DFT results

We ran DFT-HSE06 on Sb on Se's site in Ge4SeS3 (P-1) (an ordered alloy) and found that its minimum Sb–Ge interatomic distance in charge state -1 is 2.67 Å and its off-center displacement of Sb (charge state -1) is 0.17 Å.